With MS1, we obtain for Mo_W (next to 12 V and 2 W) in V13W3 [#38] (1 out of 6) (remark: doubtful: it includes the strain energy of another functional's geometry) a ΔE_sub of -0.07 eV.
Calculations on Cl_F in lutetium fluoride (LuF3) [#221] (1 out of 24) with hybrid DFT (HSE06) (remark: doubtful: it includes the strain energy of another functional's geometry) yield a ΔE_sub of 2.84 eV.
Calculations on Sr_Mg in wurtz-stannite MgCu2SiS4 (1 out of 4) with WC (remark: doubtful: it includes the strain energy of another functional's geometry) yield a ΔE_sub of -1.23 eV.
Calculations on S_O (4-fold site) in bridgmanite (magnesium metasilicate) (1 out of 24) with DFT (r2SCAN) yield a ΔE_sub of 6.60 eV.
Calculations on In_Al in BaSrPdAl [#160] (1 out of 7) with rev-vdW-DF2 (remark: doubtful: it includes the strain energy of another functional's geometry) yield a ΔE_sub of -0.03 eV.
Calculations on P_C in β-Mn-type Mo3Al2C (1 out of 4) with r2SCAN+D3(BJ) yield a ΔE_sub of -0.01 eV.
With r2SCAN+D3(BJ)-ATM+SOC, we obtain for Si substituting for Sb in Y2Sb [I4/mmm] (1 in 10) (remark: doubtful: it includes the strain energy of another functional's geometry) a ΔE_sub of 1.03 eV.
Calculations on I_Se in famatinite-type Cu3AsSe4 (1 out of 16) with DFT (r2SCAN) yield a ΔE_sub of 0.34 eV.
Calculations on Ni substituting for Rh (14-fold site) in Mg5Rh4Bi [P4/mmm] (1 in 16) with DFT-PBEsol yield a ΔE_sub of 0.43 eV.
Calculations on I_Te in Y2BiTe [#166] (1 out of 7) with OFR2 (remark: doubtful: it includes the strain energy of another functional's geometry) yield a ΔE_sub of 1.25 eV.
With DFT (LDA), we obtain for P_S in CdHg2S2Se [#36] (1 out of 12) (remark: doubtful: it includes the strain energy of another functional's geometry) a ΔE_sub of 1.64 eV.
With DFT (LDA), we obtain for P_Te in BaLaTe2 [#166] (1 out of 14) (remark: doubtful: it includes the strain energy of another functional's geometry) a ΔE_sub of 0.47 eV.
With PET-OMat-S (machine-learned potential), we obtain for Sb substituting for Mg in MgZn3SSe3 [Cm] (1 in 4) a ΔE_sub of 3.95 eV.
Calculations on Co_Pt (next to 8 Al, 1 Cu, 4 Ni and 1 Pt) in Pt2Ni3CuAl6 [#8] (1 out of 6) with r2SCAN+rVV10 yield a ΔE_sub of 1.09 eV.
With DFT-PBEsol, we obtain for Pd_Pt in BaPtGe3 [#107] (1 out of 5) a ΔE_sub of 0.32 eV.
Calculations on Sn_Bi in Sr2HgPBi [#2] (1 out of 6) with hybrid DFT (HSE06) yield a ΔE_sub of 0.75 eV.